- non-crystalline SiO2, reaction Si-O + H2 → Si-H + H-O of one molecule with one Si-O bond, attack at the Si of one SiO4 unit, 1.64 Å bond picked for low final-state energy, leaving O shared by 2 Si with a bridging angle of 157°: r2SCAN+rVV10 (remark: barely checked against measurements; a learned potential made the glass; probably about 0.2 eV too low, to judge by coupled cluster on molecules) ETS (vs. free gas + empty glass) 2.32 eV, barrier height from the molecule's lowest-energy configuration adjacent to the bond 2.22 eV